Calculated properties

## an extra C atom in amorphous Ta50Si20N30, mean over cells
r2SCAN on a learned potential's geometries results
remark: a learned potential made the glass
average hop distance along the lowest-barrier percolating path: 1.5 Å